Calculated properties

At the GGA-PBE level, tetragonal K2NbVF6 (space group I4/m) shows a mean atomic volume of 16 Å³ per atom. According to GGA-PBE, K2PtTe2 (space group Immm) has a mean atomic volume of 34 Å³ per atom.